formula, symmetry, theory, formation energy from the elements [eV per atom], expt.
tetragonal CsAgCl2, -, DFT (PBEsol), -1.26, -
CaC8O, Pmmm, r2SCAN+rVV10, -0.32, -
Cs3PO4, P21/m, r2SCAN meta-GGA, -2.34, Cs3PO4 (Pnma): formation enthalpy = -1909 kJ/mol (298 K)
AgCuS, "Pnma, orthorhombic", r2SCAN meta-GGA, -0.18, -
monoclinic Cu2GeS3, -, r2SCANh, -0.45, "formation enthalpy = -213.7 kJ/mol (298 K, EMF)"
NaLi2AlH6, "Pc, monoclinic", r2SCAN meta-GGA, -0.30, -
BaPb2Cl6, P31c, r2SCAN+rVV10, -1.98, -
KNd2NbO6, "C2/m, monoclinic", HSE06 hybrid DFT, -3.08, -